| Crystal | Case | Theory | Remark | Si–O separation at the saddle point for the bond that forms [Å] | Cl–Al separation at the saddle point for the bond that forms [Å] | Si–Cl separation at the saddle point for the bond that breaks [Å] | Lower bound on the saddle-point imaginary frequency [cm⁻¹] |
|---|---|---|---|---|---|---|---|
| a-Al₂O₃ (7.2 OH/nm²) | reaction SiCl4 → SiCl3* + Cl* (with one of the surface's OH pulled off it and onto the Si in the product's settled form, so that the unit has no bond to the surface), cell footprint 1.11 nm² | r2SCAN+rVV10 | one patch of a glass that a learned potential made; other bonds change too; the slab has a lower form | 1.68 | 2.98 | 2.73 | 97 |